formula & case & theory & remark & In 1s BE shift (initial state only) vs. mean In BE of the defect-free film [eV] & initial-state ΔBE(In 1s) vs. the same atom without the defect [eV] \\
\hline
amorphous InGaZnO4 (cooled at 3 K/ps) & In atom (bonded to 6 O; 2.75 Å from the defect) at interstitial H (charge +1; as a hydroxyl; nearest metals Zn at 2.6 Å, Ga at 2.6 Å, Zn at 2.7 Å, In at 2.8 Å and In at 3.2 Å) & r²SCAN & not checked against measurements; a learned potential made the glass; includes a lasting rearrangement of the glass; without the cell's charged background, about 0.2 eV higher per unit of positive charge; with the core hole its sign may differ & 0.00 & -0.10 \\